Simulation summary

compound & case & method & remark & result \\
\hline
α-quartz SiO2 & Na_i–N_O pair, charge +1, spin 1/2, about C1 symmetry, nucleus: N with 2 Si at 1.72 to 1.73 Å and 1 Na at 2.43 Å, part of the defect and with the most spin & DFT-HSE06 & - & smallest-magnitude principal value of the ¹⁴N hyperfine tensor -15.1 MHz; principal component of A(¹⁴N) with the second-largest magnitude -15.7 MHz; largest-magnitude principal value of the ¹⁴N hyperfine tensor 105 MHz; core-polarization contribution to the ¹⁴N isotropic hyperfine coupling constant -39.2 MHz \\
Hf migration along the hcp Ru (10-12)[1-210] symmetric tilt GB & - & DFT-r2SCAN & this method missed its lab check & activation energy for diffusion along [1-210] (including any defect formation energy) 3.70 eV; activation energy for diffusion along [10-1-1] (including any defect formation energy) 4.69 eV; minimum activation energy over directions, referenced to bulk diffusion -1.16 eV; activation enthalpy of s·δ·D_gb relative to volume diffusion, lowest-energy direction -2.03 eV \\
pristine (-111) facet of m-HfO2 & C atom (bonded to 2 O and C, and to O of the surface) of intact adsorbed EtCOOH, at a coverage of 0.76/nm² & r²SCAN+rVV10 & at best metastable, as a reacted form is lower; a bond of the surface opens & length of the shortest carbon–oxygen bond 1.33 Å; d_max(C–O) 1.50 Å; r(C-C) 1.51 Å; adsorbate–surface C–O bond length 1.42 Å; z − z(top heavy atom of the adsorbate-free surface) 1.0 Å \\